Calculated properties

| formula | space group | case | theory | remark | DOS near E_F (about ±0.4 eV) [states/eV per atom] |
|---|---|---|---|---|---|
| NbSi3C4 | P3m1 | neutral C-site vacancy (site 2 of 4), 32-atom simulation cell | AM05 | - | 0.299 |
| TaTi3Si4 | Pmmm | As replacing Si (site 2 of 2), with 25% arsenic | LAK | - | 0.481 |
| WMoB4 | R3m | neutral Mo-site vacancy, 24-atom simulation cell | r²SCAN | - | 0.255 |
| AuIn2 | Fm-3m | Ag replacing Au, with 25% silver | r²SCAN | - | 0.315 |
| KInSn | F-43m | - | GGA-PBEsol | doubtful | 0.113 |
| HfTaC2 | R-3m | - | SCAN | - | 0.253 |
| C14 YOs2 | - | - | GGA-PBEsol | - | 0.927 |
| Nb4Se7Te | P3m1 | neutral Se-site vacancy (site 5 of 7), 36-atom simulation cell | PW91 | doubtful | 0.709 |